Calculated properties

Q: What does r2SCAN ΔSCF on r2SCAN+rVV10 geometries give for a Cl atom (bonded to Ti, and to Ni of the surface) of intact adsorbed TiCl4 on pristine NiSi(010) in the Pnma setting with b as the smallest lattice parameter (θ = 0.89 nm⁻²) (remark: not checked against measurements; the thin slab distorts; the surface is metastable, as it has a lower form; may be in another magnetic state; at best metastable, as a reacted form is lower)?
A: The core-level Cl 2p3/2 binding-energy shift (relative to Cl bonded to Ti in gaseous TiCl4, after adding the adsorbate-free surface's work function) is -3.00 eV, the initial-state part of the Cl 2p3/2 shift (relative to Cl bonded to Ti in gaseous TiCl4, after adding the adsorbate-free surface's work function) is -0.26 eV and the final-state (screening) part of the Cl 2p3/2 shift (relative to Cl bonded to Ti in gaseous TiCl4, after adding the adsorbate-free surface's work function) is -2.74 eV.